Calculated properties

Crystal & Space group & System & Functional & Remark & Result \\
\hline
BiSbTe₃ & P2/m, no. 10 & point defect In_{Sb}, ordered phase of the alloy, optimal growth conditions for incorporation, chemical potentials of -1.02 eV (In) and -0.31 eV (Sb) relative to their elemental references & r2SCAN+rVV10 with HSE06 band edges & an unsure finite-size correction; not checked against measurements & defect formation energy of the 0 charge state for EF at the valence band edge 0.17 eV; formation energy ΔEf with the Fermi level at the center of the bandgap 0.17 eV \\
reactant complex (RC) of MoOF₄ + CH₃CH(CH₃)OH → MoO(CH₃CH(CH₃)O)F₃ + HF, a gas-phase protolysis & - & total electron spin 0 & ωB97X-D3(BJ) & - & interatomic distance R(Mo-F) for the bond cleaved during the reaction 1.85 Å; Mayer bond index of the Mo-F bond that the reaction cleaves 0.88; interatomic distance R(H-O) for the bond cleaved during the reaction 0.97 Å; Mayer bond index of the H-O bond that the reaction cleaves 0.95; Mo-O internuclear distance for the bond formed in going from reactants to products 2.35 Å; bond order (Mayer) of the Mo–O bond formed on going from reactants to products 0.25 \\
CaF2 & Fm-3m & Na migration by the vacancy mechanism, path: the lowest for long-range travel, on Ca's site, paired with a vacancy of Ca, charge -3 & HSE & the pair may not be bound; not checked against measurements & ΔP_min, lowest principal value of the transition-state elastic dipole tensor less the orientational average of the ground-state one (P > 0 for expansion) -1.3 eV; ΔP2 (ΔP1 ≤ ΔP2 ≤ ΔP3), principal values of the saddle-point elastic dipole minus the orientation-averaged ground-state dipole, positive = expansive 7.0 eV; maximum eigenvalue of the elastic dipole difference P_saddle − ⟨Pgs⟩, with ⟨ ⟩ the average over orientations (positive = expansive) 11.5 eV \\
W & Pm-3n, no. 223 & point defect Bᵢ, energetically preferred site, B with 7 neighboring W & r²SCAN & - & B Bader charge -1.00 e; boron atomic volume V from Bader partitioning 8.5 Å^3 \\
aqueous Sn(OH)₃-OSn(OH)₃ + HF₂⁻ reaction (Sn–O cleavage, SnO₂ cluster model) & - & 2 added explicit waters, c(etchant) = 1 mol/L, via initial addition of the new group to the metal & LC-ωPBE-D3(BJ)/SMD//B3LYP-D4 & this method missed its lab check; the change with temperature is unreliable; the metal has fewer neighbors than in many solids, so may react far more easily than its film; the metal may hold too few waters; ωB97M-V's barriers on metals are below measured ones; forms with a further bridge, which can be much lower, were left out & log10 of the Eyring rate constant per bond (s⁻¹) at 80 °C and 1 M etchant 4.5 \\
a free-standing (101) film of 6 cation layers cut from tetragonal (P42/nmc) Hf0.5Zr0.5O2 & - & indexed on a 3.6 × 3.6 × 5.2 Å cell, Hf and Zr in alternate planes, with 2 H2O taken up on each face, doped with 2 Y for Hf and 1 O vacancy per 45 Å² cell, dopants in the middle layers & r2SCAN+rVV10 & not checked against measurements; sensitive to the arrangement of H & average bond-vector distortion on doping, cation layer 1 counted from the higher-vacuum-level face of the undoped film 0.13 Å; average bond-vector distortion on doping, cation layer 2 counted from the higher-vacuum-level face of the undoped film 0.27 Å; average bond-vector distortion on doping, cation layer 3 counted from the higher-vacuum-level face of the undoped film 0.45 Å; average bond-vector distortion on doping, cation layer 4 counted from the higher-vacuum-level face of the undoped film 0.44 Å; average bond-vector distortion on doping, cation layer 5 counted from the higher-vacuum-level face of the undoped film 0.11 Å; average bond-vector distortion on doping, cation layer 6 counted from the higher-vacuum-level face of the undoped film 0.08 Å \\
reaction of ZrClI₃ with HI to form ZrI₄ and HCl in the gas phase & - & - & PW6B95-D3(BJ)//ωB97X-D3(BJ) & the same calculation in ωB97M-V missed its lab check on activation energies & activation enthalpy at 298 K relative to the separated reactants on the singlet surface 28.6 kJ mol⁻¹ \\
the aqueous cleavage of the In-Sb bond of In(OH)2(H2O)-SbH2 (a cluster model of InSb) by water & - & 3 further explicit waters, in pure water, an alternative to the lowest path found, hydrolysis & r2SCAN-D4/SMD//B3LYP-D4 & this method missed its lab check; rough, as a constrained structure stands in for a saddle; the metal has fewer neighbors than in many solids, so may react far more easily than its film; the metal may hold too few waters; ωB97M-V's barriers on metals are below measured ones & ΔG‡ at 25 °C (maximum rise in G from the reactants or any prior minimum) 123.4 kJ mol⁻¹ \\
As-terminated In₀.₅Ga₀.₅As(001) capped with Al₂O₃ & - & O atom (bonded to 1 H at 0.96 Å and 2 Al at 1.76 to 1.98 Å; bonded to the added H; 1.3 Å into the amorphous Al2O3 from the interface) at interstitial H (charge +1; 0.3 Å into the amorphous Al2O3 from the interface) in a stack & HSE & one small model of the interface; the alloy is an ordered stand-in; includes a wider rearrangement of the stack & IAO-derived net atomic charge q(O) in the ground state -0.79 e \\
aqueous Ge(OH)F₂-OGe(OH)₃ + HF₂⁻ reaction (Ge–O cleavage, GeO₂ cluster model) & - & 3 additional explicit water molecules, 1 M etchant, associative mechanism & ωB97M-V/SMD//B3LYP-D4 & this method missed its lab check & electronic energy of the fourth transition state relative to the separated reactants (Ge-F forms and H transfer) -100.3 kJ/mol; ΔE_elec of adduct IM4 relative to the isolated reactants -139.8 kJ mol⁻¹; ΔE_elec(TS5), H transfer, referenced to separated reactants -126.4 kJ mol⁻¹; electronic energy of INT5 (adduct) relative to the isolated reactants -140.8 kJ mol⁻¹; electronic energy of the sixth transition state relative to the separated reactants, Ge-O breaks -114.8 kJ mol⁻¹ \\
monoclinic HfO₂(010) slab contacted on both sides by TiN(001), with a surplus of 7.5 O atoms nm⁻² & - & N atom (bonded to 1 N at 1.40 Å and 3 Ti at 2.00 to 2.08 Å; bonded to the added N; in the electrode's outer plane) at interstitial N (in the electrode's outer plane) in a stack & PBEsol ΔSCF on r2SCAN geometries & atoms' shifts narrowly missed their lab check; one small model of the interface; includes a wider rearrangement of the stack & ΔBE (N 1s, same atom, with defect minus without) 1.10 eV; N 1s core-level shift in the initial-state approximation, with respect to the same atom in the absence of the defect 0.74 eV; ΔEB^final(N 1s), screening term only, vs. the same atom without the defect 0.36 eV \\
ordered Sc₀.₁₂₅Al₀.₈₇₅N & Cm, no. 8 & vanadium-on-Sc substitution, ordered alloy & r²SCAN & - & distance between V and its nearest neighbor N in the +1 charge state 1.88 Å; vanadium displacement from the lattice site in the +1 charge state 0.02 Å; distance between V and its nearest neighbor N in the -1 charge state 2.02 Å; vanadium displacement from the lattice site in the -1 charge state 0.10 Å \\
hfac (hexafluoroacetylacetonate) H-loss step Rh(hfac)(CO)₂* → Rh(CF₃C(O)CC(CF₃)O)(CO)₂* + H* on Rh(111) precovered with 5.7 CO per nm² & - & 1.57 nm² cell, hfac: hexafluoroacetylacetonate & harmonic transition-state theory on RPBE//rev-vdW-DF2 & the barrier may be too high, as the path starts above the reactants' lowest state; may be too fast, as any rise to the separated fragments isn't counted & log10 of the reactive sticking probability at 300 °C, assuming no blocking by the layer -28.5 \\
product complex of the gas-phase ligand exchange Ta((CH3)3CN)(N(CH3)2)3 + Al(CH3)3 → Ta((CH3)3CN)(N(CH3)2)2(CH3) + Al(N(CH3)2)(CH3)2 & - & total electron spin 0 & ωB97X-D3(BJ) & - & interatomic distance R(Ta-N) for the bond cleaved during the reaction 2.27 Å; Mayer bond index of the Ta-N bond that the reaction cleaves 0.51; interatomic distance R(Al-C) for the bond cleaved during the reaction 4.67 Å; Mayer bond index of the Al-C bond that the reaction cleaves 0.00; Ta-C internuclear distance for the bond formed in going from reactants to products 2.22 Å; bond order (Mayer) of the Ta–C bond formed on going from reactants to products 1.08 \\
gas-phase protolysis TiCpCl3 + HI → TiCpCl2I + HCl & - & - & PBE0-D3(BJ)//ωB97X-D3(BJ) & the same calculation in ωB97M-V missed its lab check on transition metals' reaction enthalpies & ΔH of reaction at 298 K 3.7 kJ mol⁻¹ \\
MoOI₃* → MoOI₂* + I* on the Mo/Si-terminated (110) surface of tetragonal MoSi₂ & - & - & rev-vdW-DF2 & this method missed its lab check & transition-state energy relative to the adsorbed reactant 0.31 eV \\
gas-phase ligand exchange Co(Me-amd)2 + BH3 → CoH(Me-amd) + BH2N(C(CH3)(NCH3))(CH3) & - & Me-amd: N,N'-dimethylacetamidinate & transition-state theory with Eckart tunneling on PBE0-D3(BJ)//ωB97X-D3(BJ) & not checked against measurements; in ωB97M-V at 300 °C it's limited by collisions, so only an upper bound; a far lower saddle may exist; overstated, as the saddle lies below the reactants; the pair may be trapped as a complex; a second search found a slower path, over a saddle & log10 rate constant (cm3 molecule-1 s-1, 100 °C, high-P limit) -9.2; log10 rate constant (cm3 molecule-1 s-1, 200 °C, high-P limit) -9.2; log10 rate constant (cm3 molecule-1 s-1, 300 °C, high-P limit) -9.1; log10 rate constant (cm3 molecule-1 s-1, 400 °C, high-P limit) -9.1 \\
amorphous InGaZnO₄ with 6.9 OH groups/nm² & - & C atom (in C4H13N2OSn; bonded to 3 H and N; C-N 1.46 Å; one of 2 alike) of the adsorbed product of the step O-Sn(NMe2)3* + H2O → O-Sn(NMe2)2(OH)* + HNMe2 (earlier: Sn(NMe2)4 binds at O-H and loses NMe2 as HNMe2), adsorbed at an areal density of 0.86/nm² & HSE06 ΔSCF on r2SCAN+rVV10 geometries & its lab check passed, but had no case like this; one small patch, and a learned potential made the glass; the surface is metastable, as it has a lower form; the product may have lower forms & C 1s BE (vs. E_vac of the adsorbate-free surface, one-point calibration to experiment) 289.66 eV \\
TiB₂ & P6/mmm, no. 191 & point defect Fe_{Ti}, rich limits from the elemental reference phases or the onset of spontaneous vacancy formation, neglecting secondary compound phases & r²SCAN & not checked against measurements; may not be converged with the cell's size & dissolution energy of Fe from bulk Fe (Ti-rich) 3.74 eV; dissolution energy of Fe from bulk Fe (B-rich) 0.38 eV \\
S at the asymmetric 61.9° grain boundary (1 -5 5)/(-7 -1 1) (Σ17) in fluorite CoSi2 & - & lowest-energy configuration found, 3.96 solute atoms/nm² & RPBE & not checked against measurements; the solute changed the boundary's structure; counted from an added atom in the bulk, though it's lower there on a host's site & segregation energy from an interstitial site in bulk CoSi2 (negative if bound) (mean per solute atom) -1.27 eV \\
β-Si3N4(0001) with 6.0 NH2 and 6.0 NH per nm² & - & surface N atom (bonded to H and Si, and to Si of the adsorbate; donating an H bond to N; level with the adsorbate-free surface's top heavy atom) beside the adsorbed product of the step N-H* + SiH3(NSi2H6) → N-SiH2(NSi2H6)* + H2, coverage 0.67 per nm² & PBEsol ΔSCF on r2SCAN+rVV10 geometries & its lab check passed, but had no case like this; the product may have lower forms & N 1s BE (vs. E_vac of the adsorbate-free surface, one-point calibration to experiment) 401.52 eV; nitrogen 1s core-electron binding energy shift (ΔCEBE) from the same level in the substrate 0.97 eV \\
product complex of the gas-phase ligand exchange ReCl5 + SiH3N(CH3)2 → Re(N(CH3)2)Cl4 + SiH3Cl & - & spin triplet & ωB97X-D3(BJ) & - & interatomic distance R(Re-Cl) for the bond cleaved during the reaction 4.15 Å; Mayer bond index of the Re-Cl bond that the reaction cleaves 0.00; interatomic distance R(Si-N) for the bond cleaved during the reaction 4.65 Å; Mayer bond index of the Si-N bond that the reaction cleaves 0.00; Re-N internuclear distance for the bond formed in going from reactants to products 1.83 Å; bond order (Mayer) of the Re–N bond formed on going from reactants to products 1.46 \\
zinc-blende GaP & - & nearest-neighbor Cd_{Ga}–Zn_{Ga} pair, charge -1, spin 1/2, about Cs symmetry, nucleus: P with 3 Ga at 2.34 to 2.36 Å and 1 Zn at 2.39 Å, 3.69 Å from the atom with the most spin & HSE & - & site spin magnetisation (Voronoi-cell integration) 0.118 electrons; PAW-sphere s spin population of the atom 0.006 electrons; local p-channel spin population (PAW-sphere projection) 0.072 electrons \\
amorphous Ga-Zn oxide (Ga:Zn = 2:1) & - & O atom (bonded to 3 Ga; 2.28 Å from the defect) at an O vacancy (charge +2; the missing O was bonded to 2 Ga and 2 Zn; nearest metals Ga at 2.1 Å, Zn at 2.2 Å, Ga at 2.4 Å, Ga at 3.5 Å and Zn at 3.5 Å) & HSE06 on r2SCAN geometries & such values missed their lab check; a learned potential made the glass; includes a lasting rearrangement of the glass & C_Q (e²qQ/h) of ¹⁷O 4.38 MHz \\